DFT results

* uncovered (111) face of rhodium, surface Rh atom (bonded to 9 Rh, and to Cl of the adsorbate; 0.1 Å above the adsorbate-free surface's top heavy atom) beside intact adsorbed SiMe3Cl, surface concentration Γ = 1.01 nm⁻²: r2SCAN+rVV10 (remark: at best metastable, as a reacted form is lower) shortest Rh–Rh bond length 2.69 Å, maximum Rh–Rh bond length 2.71 Å, length of the Rh-Cl bond to the adsorbed species 2.49 Å